| compound | space group | system | method | remark | result |
|---|---|---|---|---|---|
| α-Al2O3 | R-3c | C on Al's site next to Cl on O's site, in its lowest form at each charge | hybrid DFT (HSE06) | not checked against measurements | lowest principal value of the force dipole tensor at defect charge q = 0 (positive when it dilates the crystal) 14.5 eV; second-largest principal component of the elastic dipole tensor for charge state 0 (positive if the defect expands the lattice) 17.8 eV; highest principal component of the elastic dipole tensor, P_max (charge state 0, positive for expansion of the host) 25.4 eV |
| cubic diamond (carbon) | - | O–vacancy pair (O_C–v_C), lowest-energy structure taken separately for each charge | hybrid DFT (HSE06) | - | lowest principal value of the force dipole tensor at defect charge q = 0 (positive when it dilates the crystal) -1.3 eV; second-largest principal component of the elastic dipole tensor for charge state 0 (positive if the defect expands the lattice) -1.3 eV; highest principal component of the elastic dipole tensor, P_max (charge state 0, positive for expansion of the host) 6.8 eV |
| HZO | Pc | pair made of Al incorporated on the Zr sublattice and F incorporated on the O sublattice (Al_Zr–F_O), ordered alloy, lowest-energy configuration for each charge state | DD-r²SCAN | not checked against measurements | lowest principal value of the force dipole tensor at defect charge q = 0 (positive when it dilates the crystal) -9.0 eV; second-largest principal component of the elastic dipole tensor for charge state 0 (positive if the defect expands the lattice) -4.3 eV; highest principal component of the elastic dipole tensor, P_max (charge state 0, positive for expansion of the host) 2.6 eV |
| indium phosphide | - | pair made of Si incorporated on the In sublattice and H at an interstitial site (Si_In–H_i), lowest-energy structure taken separately for each charge | hybrid DFT (HSE06) | the pair may not be bound | minimum eigenvalue of the elastic dipole tensor P(q = +2), electron chemical potential at the VBM (positive for a defect that expands the host) -1.7 eV; second-largest principal value of the elastic dipole tensor Pij at q = +2 with the Fermi level at the valence band edge (positive sign for expansion) -1.2 eV; maximum eigenvalue of the elastic dipole tensor Pij for q = +2 and EF = E_VBM (positive = expansive) 3.4 eV |
| BN | F-43m | interstitial Si, in the lowest form on its migration path | DFT (r2SCAN) | not checked against measurements | lowest principal value of the force dipole tensor at defect charge q = 0 (positive when it dilates the crystal) 25.7 eV; second-largest principal component of the elastic dipole tensor for charge state 0 (positive if the defect expands the lattice) 39.2 eV; highest principal component of the elastic dipole tensor, P_max (charge state 0, positive for expansion of the host) 67.2 eV |
| magnesium oxide | - | pair made of N incorporated on the O sublattice and a missing O atom (N_O–v_O), lowest-energy structure on the migration pathway | DFT (r2SCAN) | a rival form or path lies close; not checked against measurements | minimum eigenvalue of the elastic dipole tensor P(q = -1), electron chemical potential at the VBM (positive for a defect that expands the host) 6.6 eV; second-largest principal value of the elastic dipole tensor Pij at q = -1 with the Fermi level at the valence band edge (positive sign for expansion) 7.4 eV; maximum eigenvalue of the elastic dipole tensor Pij for q = -1 and EF = E_VBM (positive = expansive) 7.5 eV |
| α-quartz silica | P3221 | pair made of Al incorporated on the Si sublattice and Zr incorporated on the Si sublattice (Al_Si–Zr_Si), lowest-energy structure taken separately for each charge | DD-r²SCAN | the pair may not be bound; not checked against measurements | minimum eigenvalue of the elastic dipole tensor P(q = -1), electron chemical potential at the VBM (positive for a defect that expands the host) 2.5 eV; second-largest principal value of the elastic dipole tensor Pij at q = -1 with the Fermi level at the valence band edge (positive sign for expansion) 5.9 eV; maximum eigenvalue of the elastic dipole tensor Pij for q = -1 and EF = E_VBM (positive = expansive) 12.2 eV |
| wurtzite ZnO | P63mc | interstitial Fe, in the lowest form on its migration path | DFT (r2SCAN) | a rival form or path lies close; the supercell may bias an open shell's anisotropy; not checked against measurements | minimum eigenvalue of the elastic dipole tensor P(q = +2), electron chemical potential at the VBM (positive for a defect that expands the host) 13.5 eV; second-largest principal value of the elastic dipole tensor Pij at q = +2 with the Fermi level at the valence band edge (positive sign for expansion) 16.4 eV; maximum eigenvalue of the elastic dipole tensor Pij for q = +2 and EF = E_VBM (positive = expansive) 16.9 eV |
| cubic scandium oxide | - | In at an interstitial site (In_i), lowest-energy structure on the migration pathway | DFT (r2SCAN) | a rival form or path lies close; not checked against measurements | minimum eigenvalue of the elastic dipole tensor P(q = +1), electron chemical potential at the VBM (positive for a defect that expands the host) 19.6 eV; second-largest principal value of the elastic dipole tensor Pij at q = +1 with the Fermi level at the valence band edge (positive sign for expansion) 19.6 eV; maximum eigenvalue of the elastic dipole tensor Pij for q = +1 and EF = E_VBM (positive = expansive) 22.3 eV |
| monoclinic hafnium oxide | P21/c | pair made of Sr incorporated on the Hf sublattice and F at an interstitial site (Sr_Hf–F_i), lowest-energy structure taken separately for each charge | hybrid DFT (HSE06) | not checked against measurements | minimum eigenvalue of the elastic dipole tensor P(q = -3), electron chemical potential at the VBM (positive for a defect that expands the host) 17.8 eV; second-largest principal value of the elastic dipole tensor Pij at q = -3 with the Fermi level at the valence band edge (positive sign for expansion) 19.2 eV; maximum eigenvalue of the elastic dipole tensor Pij for q = -3 and EF = E_VBM (positive = expansive) 30.5 eV |
| baddeleyite (zirconia) | - | pair made of Sc incorporated on the Zr sublattice and H at an interstitial site (Sc_Zr–H_i), lowest-energy structure taken separately for each charge | hybrid DFT (HSE06) | not checked against measurements | lowest principal value of the force dipole tensor at defect charge q = 0 (positive when it dilates the crystal) -2.8 eV; second-largest principal component of the elastic dipole tensor for charge state 0 (positive if the defect expands the lattice) -0.8 eV; highest principal component of the elastic dipole tensor, P_max (charge state 0, positive for expansion of the host) 2.7 eV |
| 4H-silicon carbide | - | pair made of a Si antisite on the C site and O at an interstitial site (Si_C–O_i), lowest-energy structure taken separately for each charge | hybrid DFT (HSE06) | not checked against measurements | minimum eigenvalue of the elastic dipole tensor P(q = +2), electron chemical potential at the VBM (positive for a defect that expands the host) 5.5 eV; second-largest principal value of the elastic dipole tensor Pij at q = +2 with the Fermi level at the valence band edge (positive sign for expansion) 27.4 eV; maximum eigenvalue of the elastic dipole tensor Pij for q = +2 and EF = E_VBM (positive = expansive) 40.2 eV |
| gallium nitride | - | pair made of Cd incorporated on the Ga sublattice and Ge incorporated on the Ga sublattice (Cd_Ga–Ge_Ga), lowest-energy structure taken separately for each charge | DFT (r2SCAN) | not checked against measurements | lowest principal value of the force dipole tensor at defect charge q = 0 (positive when it dilates the crystal) 8.3 eV; second-largest principal component of the elastic dipole tensor for charge state 0 (positive if the defect expands the lattice) 8.7 eV; highest principal component of the elastic dipole tensor, P_max (charge state 0, positive for expansion of the host) 9.8 eV |
| β-silicon nitride | - | pair made of Hf incorporated on the Si sublattice and O at an interstitial site (Hf_Si–O_i), lowest-energy structure taken separately for each charge | DD-r²SCAN | not checked against measurements | minimum eigenvalue of the elastic dipole tensor P(q = -2), electron chemical potential at the VBM (positive for a defect that expands the host) 13.7 eV; second-largest principal value of the elastic dipole tensor Pij at q = -2 with the Fermi level at the valence band edge (positive sign for expansion) 27.4 eV; maximum eigenvalue of the elastic dipole tensor Pij for q = -2 and EF = E_VBM (positive = expansive) 33.3 eV |
| beta-gallium oxide | C2/m | pair made of Mg incorporated on the Ga sublattice and S incorporated on the O sublattice (Mg_Ga–S_O), lowest-energy structure taken separately for each charge | DFT (r2SCAN) | the pair may not be bound; not checked against measurements | minimum eigenvalue of the elastic dipole tensor P(q = -1), electron chemical potential at the VBM (positive for a defect that expands the host) 12.9 eV; second-largest principal value of the elastic dipole tensor Pij at q = -1 with the Fermi level at the valence band edge (positive sign for expansion) 15.3 eV; maximum eigenvalue of the elastic dipole tensor Pij for q = -1 and EF = E_VBM (positive = expansive) 21.4 eV |
| α-beryllium oxide | - | pair made of B incorporated on the Be sublattice and F incorporated on the O sublattice (B_Be–F_O), lowest-energy structure taken separately for each charge | DFT (r2SCAN) | not checked against measurements | minimum eigenvalue of the elastic dipole tensor P(q = +1), electron chemical potential at the VBM (positive for a defect that expands the host) -1.7 eV; second-largest principal value of the elastic dipole tensor Pij at q = +1 with the Fermi level at the valence band edge (positive sign for expansion) 2.2 eV; maximum eigenvalue of the elastic dipole tensor Pij for q = +1 and EF = E_VBM (positive = expansive) 12.3 eV |